Calculated properties

Crystal; Symmetry; Case; Functional; Remark; Result
Ti4CuZn; -; (110) film, ≈10 Å thick, Cu → Ni substitution at the outermost Cu sites; r2SCAN meta-GGA; doubtful: the cells may be in different spin or electronic states, so their differences needn't come from the stated change; WF 3.94 eV
Ir2Co; I4/mmm; (1 1 0)-oriented surface, 9.4 Å thick film; r2SCAN meta-GGA; -; WF 5.24 eV
ZnBi2O6; P-31m; (11-20)-oriented surface, 8.2 Å thick film; vdW-DF2; doubtful: it includes the strain energy of another functional's geometry; surface energy 0.81 J m⁻²
MgZn5S5Se; R3m; P-for-S substitution (site 4 of 5), on 1 of 20 sublattice sites; DFT (PBEsol); doubtful: the moment doesn't fit the electron count, so bands are partly filled on this k-mesh; "net spin magnetization integrated over the cell 0.777 μB; largest local spin magnetic moment μ_spin 0.308 μB"
Ru4Pt3; I4/mmm; -; r2SCAN meta-GGA; -; "cell length a 2.708 Å; c-axis lattice parameter 27.23 Å"
Mn2Ta2O7; C2/m; -; HSE06 hybrid DFT; not the ground state; largest local spin magnetic moment μ_spin 4.390 μB
chalcopyrite silver aluminum sulfide; -; -; HSE06 hybrid DFT; -; "c44 29.04 GPa; Poisson's ratio from the Hill-averaged bulk and shear moduli 0.348; polycrystalline longitudinal sound velocity 5.012 km s⁻¹; vt (polycrystal) 2.418 km s⁻¹; Debye temperature from elastic constants 291.8 K"
Sc2Fe2CSn2; C2/m; (0 1 0)-oriented surface, 6.7 Å thick film; r²SCAN+rVV10; -; net magnetization 0.63 μ_B/atom
LuTlPo2; R-3m; (11-20) surface, 13.2 Å film; r2SCAN meta-GGA; -; E_vac − E_VBM 4.44 eV
scandium thiophosphate; -; sheet; r²SCAN+D3(BJ)-ATM; -; E_vac − E_VBM 6.78 eV
magnesium silicide; P-62m; (10-10)-oriented surface, 18.2 Å thick film; r2SCAN meta-GGA; -; surface energy 0.93 J m⁻²
Hf4Zr8AgAu3; I4/mmm; -; r2SCAN meta-GGA; -; "ρ 10.46 g/cc; average nearest-neighbor distance ⟨dNN⟩ 3.028 Å; cell length a 6.421 Å; c-axis lattice parameter 16.50 Å; Ag–neighbour distance averaged over the 12 closest atoms 3.072 Å; Au–neighbour distance averaged over the 12 closest atoms 3.066 Å"
LiScIrSb; F-43m; (110) surface, 9.0 Å film; HISS; doubtful: it includes the strain energy of another functional's geometry; surface energy 1.21 J m⁻²
La3CoAl3Sn2; P31m; neutral vacant Sn site, 27 atoms per supercell; DFT (PBEsol); -; D(E) averaged from about 0.4 eV below to about 0.4 eV above EF 0.624 states/eV per atom
CsCl-type TiRu; -; Sr-for-Ti substitution, on 1 of 16 sublattice sites; DFT (PBEsol); -; substitutional energy 4.78 eV
Ru2Co3Cu5; P-6m2; Ag-for-Cu substitution (site 1 of 3), 6.67% Ag doping; DFT (PBEsol); -; "cell length a 2.573 Å; c-axis lattice parameter 20.45 Å; average of the 12 shortest interatomic distances from the doping site 2.593 Å; change in cell volume per atom 1.475 %"
Ti3Fe2Ga; P4/mmm; (1 1 0)-oriented surface, 8.2 Å thick film; r2SCAN meta-GGA; -; WF 4.42 eV
MoV3Se8; Pm; -; r²SCAN+rVV10; -; "D(E) averaged from about 0.4 eV below to about 0.4 eV above EF 0.281 states/eV per atom; electron spin polarization in an energy window around EF -14.75 %; largest local spin magnetic moment μ_spin 1.101 μB"
lithium niobite; P63/mmc; Ru-for-Li substitution, on 1 of 8 sublattice sites; HSE06 hybrid DFT; doubtful: it includes the strain energy of another functional's geometry; substitutional energy 6.86 eV
Pb4SnZnTe6; P1; neutral vacant Pb site (site 3 of 4), 36-atom cell, chemical potentials of the pure elements; PET-MAD-S 1.6 (machine-learned potential); -; ΔEf 1.29 eV
IrCoPbO6; P312; neutral native Pb interstitial, 27 atoms per supercell; r²SCAN+rVV10; -; D(E) averaged from about 0.4 eV below to about 0.4 eV above EF 0.423 states/eV per atom
Hf4VC5; -; (001) film, slab thickness ca. 11 Å, Miller indices {100} in the underlying cubic lattice, B substitution at the outermost C positions; mBEEF; -; WF 4.95 eV
In7GaAsSb7; Cm; neutral vacant Sb site (site 5 of 7), 48-atom cell, chemical potentials of the pure elements; DFT-LDA; doubtful: it includes the strain energy of another functional's geometry; ΔEf 2.49 eV
Ti3Ru2Cu; P4/mmm; neutral Ti on the Cu site, 24 atoms per supercell; DFT (PBEsol); -; D(E) averaged from about 0.4 eV below to about 0.4 eV above EF 0.788 states/eV per atom
La4GaSn3; Pmm2; Pb-for-Ga substitution, on 1 of 4 sublattice sites; DFT (PBEsol); -; D(E) averaged from about 0.4 eV below to about 0.4 eV above EF 0.837 states/eV per atom
Y4O; Pm-3m; N substituting for O, 1 in 8; DFT-LDA; -; D(E) averaged from about 0.4 eV below to about 0.4 eV above EF 1.198 states/eV per atom
Cu2GeSTe2; Cm; -; HSE06 hybrid DFT; -; D(E) averaged from about 0.4 eV below to about 0.4 eV above EF 0.193 states/eV per atom
Rh2PtNi; P4/mmm; -; r2SCAN meta-GGA; doubtful: the average over energy may be far from the value at the Fermi level itself, and can even change the other way; electron spin polarization in an energy window around EF -34.03 %
Fr2Se3; Cmc21; -; HISS; -; theoretical lowest direct bandgap 2.148 eV
Y4Sc2O9; P21/c; -; DFT (PBEsol); -; Sc–neighbour distance averaged over the 4 closest atoms 1.963 Å
BaPbCl4; P4/mmm; (101) surface, 16.3 Å film; DFT-LDA; doubtful: it includes the strain energy of another functional's geometry; surface energy 0.28 J m⁻²
Mn4Co5Cu3Al4; P-43m; -; MACE-MPA-0 (machine-learned potential); -; formation energy per atom -0.26 eV/atom